Q: What does DFT (r2SCAN) give for a (100)-oriented surface of MgSnP (P4/nmm) (13.1 Å thick film)?
A: The surface formation energy is 0.51 J/m2.

Task: estimate the DFT (r2SCAN) result for CaNi₂In₂ (I4/mmm).
Answer: DOS within ~0.4 eV of EF 0.610 states/eV per atom